First-principles data

compound  symmetry  theory  atomic volume [Å^3/atom]
Li2RuO3 (lithium ruthenate)  C2/m, no. 12  r2SCAN  8.5